Simulation summary

copper (111) (clean starting surface, added bromine coverage 1.5 nm⁻²), recoil ejection of Br from the surface, kick along the outward normal to the Br atom, which has 3 Br-Cu bonds to the surface and is outermost, 0.66 nm² cell at 0 K by DFT (r2SCAN) → mean length of its Br-Cu bonds to the surface (before the kick) 2.51 Å, pre-kick Bader charge of the kicked Br -0.44 e, mean partial charge from Bader analysis on the copper attached to it before momentum transfer 0.10 e